First-principles data

At the GGA-PBEsol level, VRuCoSi3 (R3m) (-1% biaxial strain in the (0001) plane) shows a lowest optical-branch frequency at the BZ center (negative for an imaginary mode) of 158.1 cm⁻¹.